clean (0001) surface of ruthenium, reaction [C4H9S]* + AlMe2(OiPr) → Me* + [C4H9S]AlMe(OiPr) (AlMe2(OiPr) = isopropoxodimethylaluminium) at a full inhibitor layer of butanethiol (bound by BuSH → C4H9S* + ½ H2; 5.7 per nm²), cell footprint 1.57 nm² / optB88-vdW//r2SCAN+rVV10 (remark: not checked against measurements; from a constrained structure, not a true saddle) / transition-state energy (relative to the separated reactants): 1.80 eV / activation barrier (from the adsorbed state): 2.38 eV
clean (110) surface of tungsten, reaction HfCp(NMe2)3 → Hf(C5H5)(NMe2)2* + NMe2* (HfCp(NMe2)3 = (cyclopentadienyl)tris(dimethylamido)hafnium) at a full inhibitor layer of octylphosphonic acid (bound by OctPO3H2 → PC8H18O3* + ½ H2; 5.4 per nm²), cell footprint 1.48 nm² / optB88-vdW//r2SCAN+rVV10 (remark: not checked against measurements; a structure isn't fully relaxed; a surface atom is drawn up, over an unknown barrier; from a constrained structure, not a true saddle; its electronic state is in doubt) / transition-state energy (relative to the separated reactants): 12.99 eV / activation barrier (from the adsorbed state): 13.81 eV / shift of the transition-state energy by the inhibitor (inhibited less uninhibited surface, each at its best site): 15.23 eV
clean (110) surface of molybdenum, reaction Mo(cht)(CO)3 → Mo(cht)(CO)3* (between the inhibitors; Mo(cht)(CO)3 = tricarbonyl(cycloheptatriene)molybdenum) at a full inhibitor layer of (dimethylamino)trimethylsilane (bound by SiMe3(NMe2) → SiC5H14N* + ½ H2; 2.0 per nm²), cell footprint 1.54 nm² / r2SCAN+rVV10 (remark: not checked against measurements; the inhibitors move aside, over an unknown barrier; the top may be a constrained point on the way into the layer) / transition-state energy (relative to the separated reactants): -0.25 eV / activation barrier (from the adsorbed state): 0.34 eV
amorphous SiO2 with 4.1 OH per nm², reaction [C5H13O2Si]* + Ru(PhEt)(Et-chd) → [C5H13O2Si]Ru(PhEt)* + Et-chd (Ru(PhEt)(Et-chd) = (1-ethyl-1,4-cyclohexadiene)(ethylbenzene)ruthenium) at a full inhibitor layer of trimethoxy(propyl)silane (bound by Si(nPr)(OMe)3 + H* → SiC5H13O2* + CH4O; 2.8 per nm²), less one molecule per cell,, 1.45 nm² cell / optB88-vdW//r2SCAN+rVV10 (remark: not checked against measurements; from a constrained structure, not a true saddle; one patch of a glass that a learned potential made; the constraint may raise the top; the products lie above the transition state; the slab has a lower form) / transition-state energy (relative to the separated reactants): 1.72 eV
a-Si$_{3}$N$_{4}$ surface bearing 4.3 NH$_{2}$ groups and 4.3 NH groups per nm², reaction [C2F3O2]* + MoCl5 → Cl* + [C2F3O2]MoCl4 at a full inhibitor layer of CF3COOH (bound by CF3COOH + NH2* → C2O2F3* + NH3; 3.4 per nm²), less one molecule per cell,, cell footprint 1.16 nm² / optB88-vdW//r2SCAN+rVV10 (remark: not checked against measurements; its edge-sharing tetrahedra may be unusually reactive; one patch of a glass that a learned potential made; the slab has a lower form) / transition-state energy (relative to the separated reactants): 1.17 eV / activation barrier (from the adsorbed state): 2.38 eV / reaction energy (from the separated reactants to the adsorbed products): -0.48 eV / reaction energy (from the separated reactants to the separated products): 0.29 eV
a-Al$_{2}$O$_{3}$ (7.2 OH/nm²), reaction [C2H5O]* + Ru(EtCp)2 → EtCp* + [C2H5O]Ru(EtCp) (Ru(EtCp)2 = bis(ethylcyclopentadienyl)ruthenium) at a full inhibitor layer of ethanol (bound by EtOH + OH* → C2H5O* + H2O; 5.4 per nm²), less one molecule per cell,, cell footprint 1.11 nm² / optB88-vdW//r2SCAN+rVV10 (remark: not checked against measurements; a higher saddle may lie on the way; from a constrained structure, not a true saddle; one patch of a glass that a learned potential made; the products lie above the transition state; the slab has a lower form) / transition-state energy (relative to the separated reactants): 2.99 eV
bare TiN(100), reaction Ru(tmm)(CO)3 → Ru(tmm)(CO)2* + CO* (Ru(tmm)(CO)3 = tricarbonyl(trimethylenemethane)ruthenium) at a full inhibitor layer of 1-hexyne (bound by BuCCH → C6H9* + ½ H2; 5.6 per nm²), 1.78 nm² cell / r2SCAN+rVV10 (remark: not checked against measurements; a higher saddle may lie on the way; a spectator ligand has slipped on or left its metal; an unconfirmed saddle; the inhibitors move aside, over an unknown barrier) / transition-state energy (relative to the separated reactants): 2.15 eV / shift of the transition-state energy by the inhibitor (inhibited less uninhibited surface, each at its best site): 2.92 eV
amorphous HfO2 with 6.7 OH per nm², reaction O-H* + HfCp(NMe2)3 → O-Hf(NMe2)3* + CpH (HfCp(NMe2)3 = (cyclopentadienyl)tris(dimethylamido)hafnium), 1.19 nm² cell / ωB97M-V//r2SCAN+rVV10 (remark: r2SCAN+rVV10 missed its lab check on barriers; a higher saddle may lie on the way; crowded by its periodic images; one patch of a glass that a learned potential made; other bonds change too) / transition-state energy (relative to the separated reactants): -0.35 eV